DFT results

At the HSE06 level, VTaC2(100) surface (C2/m, #12) (19.4 Å film) shows a density of states within about 0.2 eV of the Fermi level of 0.298 states/eV per atom. According to HSE06, Li_Cu in CuAuF5 (C2/c, #15) (1 in 4) (remark: doubtful) has a calculated widest gap near the Fermi level of 2.922 eV. At the AM05 level, Sn substituting for Ru in RuB2 (Pmmn) (1 in 8) shows a density of states within about 0.4 eV of the Fermi level of 0.323 states/eV per atom. According to r2SCAN, Ru_Zn in ZnTe (F-43m, #216) (1 in 16) has a lattice constant a of 6.108 Å, a mean distance from the doped site to its 4 nearest neighbours of 2.617 Å and a change in volume per atom of -0.274 %.